DFT results

r2SCAN run on Ti2VSn, slab cut parallel to the (110) plane, ~12 Å thick, indexed on the ordered crystal's axes, outermost Sn replaced by Pb (remark: doubtful: the cells may be in different spin or electronic states, so their differences needn't come from the stated change) finished: near-Fermi-level density of states (DOS, window half-width ≈ 0.2 eV) = 0.644 states/eV per atom
HSE03 run on hexagonal TiCu2Al (space group P63/mmc, #194) finished: near-Fermi-level density of states (DOS, window half-width ≈ 0.4 eV) = 0.354 states/eV per atom